DFT results

- intermetallic NiHg (Pm3̄m): r²SCAN CIE 1976 lightness 67, redness (a*) 16, CIE b* -16, C* (CIELAB color) 22